Simulation summary

4H-SiC (space group P63mc), Al on Si's site, 4H polytype, charge 0, spin 1/2, on the hexagonal site of Si, about C1 symmetry, nucleus: Si with 4 C at 1.85 to 1.90 Å, 1.85 Å from the atom with the most spin, mean of 2 alike by DD-PBE0 on HSE06 geometries (remark: the cell is far too small for this state; sensitive to the k-mesh) => integrated spin magnetization in the atom's Voronoi volume 0.001 electrons